compound, space group, theory, energy of formation [eV/atom], expt.
hafnium monosilicide, P6_3/mmc, r2SCAN+SOC, -0.21, HfSi (Pnma): formation enthalpy = -142.26 kJ/mol
Rb2KTlBr4, P2/m, DFT-PBEsol, -1.61, -